Comparing methods with experiment: density

LiInW2O8 (C2/c): calculated: r2SCAN 7.41 g/cm³; PBEsol 7.401 g/cm³; HSE06 7.36 g/cm³ | measured: 7.31 g/cm³ (single crystal); 7.42 g/cm³ (X-ray density, X-ray diffraction)
MnUF6·3H2O (C2/c): calculated: r2SCAN+U 4.43 g/cm³ | measured: 4.398 g/cm³ (monoclinic, X-ray density from lattice constants, X-ray diffraction)
(NH4)4P2O7 (C2/c): calculated: r2SCAN+rVV10 1.65 g/cm³ | measured: 1.61 g/cm³
orthorhombic BaBr2: calculated: PBEsol 5.023 g/cm³; r2SCAN 4.76 g/cm³; PBE 4.64 g/cm³ | measured: 4.78 g/cm³ (orthorhombic); 4.781 g/cm³ (orthorhombic, 298 K); 4.79 g/cm³ (orthorhombic, 298 K)
hcp Os: calculated: r2SCAN 22.54 g/cm³; PBE 22.13 g/cm³; PBEsol 22.72 g/cm³ | measured: 22.6 g/cm³ (hcp, 293 K)
MnCl2·2H2O (C2/m): calculated: r2SCAN+U+rVV10 2.36 g/cm³; r2SCAN+rVV10 2.39 g/cm³; PBE 2.102 g/cm³ | measured: 2.259 g/cm³ (298 K, X-ray diffraction); 2.272 g/cm³ (pycnometry)
NaI (Fm-3m): calculated: PBEsol 3.789 g/cm³; PBE 3.575 g/cm³; r2SCAN 3.711 g/cm³ | measured: 3.667 g/cm³ (cubic, 298 K)
S (Pnnm): calculated: r2SCAN+D3(BJ) 2.085 g/cm³; HSE06+D3 2.13 g/cm³; r2SCAN+D4 2.04 g/cm³ | measured: 2.036 g/cm³ (S12 (orthorhombic)); 2.02 g/cm³ (cyclododecasulfur (S12), orthorhombic, single crystal, X-ray)
Ca2FeAlO5 (Ima2): calculated: r2SCAN 3.75 g/cm³; r2SCAN+U 3.73 g/cm³ | measured: 3.77 g/cm³ (printed as relative density)
Cs2Sn3Se7 (C2/c): calculated: r2SCAN+rVV10 3.64 g/cm³ | measured: 3.57 g/cm³ (monoclinic, single crystal, directly measured, not X-ray density); 3.6 g/cm³ (monoclinic, single crystal, X-ray density)
fluoborite (Mg3(BO3)F3): calculated: r2SCAN+rVV10 3.05 g/cm³; r2SCAN 3.02 g/cm³; PBE 2.91 g/cm³ | measured: 2.98 g/cm³ (fluoborite, natural mineral)
6H-ZnS (P63mc): calculated: PBE 4.011 g/cm³; PBEsol 4.205 g/cm³; r2SCAN 4.134 g/cm³ | measured: 4.099 g/cm³ (6H)
α-MoCl5: calculated: r2SCAN+U+rVV10 3.02 g/cm³ | measured: 2.928 g/cm³ (monoclinic)
(H3O)Cl·H2O (P21/c): calculated: r2SCAN+rVV10 1.59 g/cm³ | measured: 1.46 g/cm³ (solid)
barite-type RaSO4: calculated: r2SCAN 5.74 g/cm³ | measured: 5.77 g/cm³
Cs2O (R-3m): calculated: HSE06 4.14 g/cm³; PBE 3.975 g/cm³ | measured: 4.65 g/cm³ (hexagonal, 298 K); 4.6 g/cm³ (anti-CdCl2 type, powder, directly observed, not X-ray density); 4.68 g/cm³